Crystal & Space group & System & Functional & Result \\
\hline
BaAu2HfS4 & I222 & on the lattice of BaAu2HfSe4 & B1WC & calculated band gap 2.53 eV \\
BaCaTi2O6 & P4/mmm & - & DFT (r2SCAN) & volume 12.1 Å³/atom \\
NiCo2 & Fd-3m & on the lattice of RhCo2 & DFT (PBEsol) & bulk modulus 154 GPa \\
monoclinic Ag$_{2}$CuFrS$_{2}$ & C2/m & - & GAM & hole mass (harmonic mean over directions) 0.917 m_e; shear modulus (Hill average) 5.33 GPa; Young's modulus (Hill average) 13.80 GPa; Poisson's ratio (Hill average) 0.294; longitudinal speed of sound in a polycrystal 1.994 km/s \\